Simulation summary

molybdenum (Mo) (Im-3m, #229), W_Mo-O_i pair, supercell of 108 sites, pair distance 2.05 Å, 2 shared host neighbours, O with 3 neighbouring Mo by DFT (r2SCAN) => shortest O-Mo distance 1.94 Å